Simulation summary

When WMoS₄ (space group P6̄m2, No. 187) (uniaxial [112̄0] strain of -2.4%) is calculated with GFN1-xTB (tight binding), the E_strained − E_unstrained is 5.600 meV/atom and the stress along the uniaxial loading direction (positive for tension) is -4.426 GPa.